Task: estimate the DFT (r2SCAN) result for SrGeN2 [I-42d].
Answer: powder SHG coefficient 9.36 pm/V, max. d_SHG (all polarizations parallel) 12.8 pm/V and Miller δ 0.120 pm/V